Compound, Symmetry, Functional, Remark, Result
LaAu2CuGa2, "P-3m1, trigonal", PET-OMat-S (machine-learned potential), -, elastic constant C11 137.1 GPa; elastic constant C12 88.08 GPa; elastic constant C13 56.29 GPa; elastic constant C33 93.71 GPa; elastic constant C44 1.02 GPa
MgPb3Se4, "P-43m, cubic", PET-OMAD-S (machine-learned potential), doubtful: the cell is unstable against strain in DFT, elastic constant C11 37.87 GPa; elastic constant C12 35.72 GPa; elastic constant C44 -9.13 GPa
MgY3Sn2, P4/mmm, HSE06, doubtful: the cell is unstable against strain in DFT, elastic constant C11 28.65 GPa; elastic constant C12 87.52 GPa; elastic constant C13 48.71 GPa; elastic constant C33 82.40 GPa; elastic constant C44 -22.51 GPa
MnIr2Si, Fm-3m, r2SCAN, doubtful: the cell is unstable against strain in DFT, elastic constant C11 249.0 GPa; elastic constant C12 277.1 GPa; elastic constant C44 102.9 GPa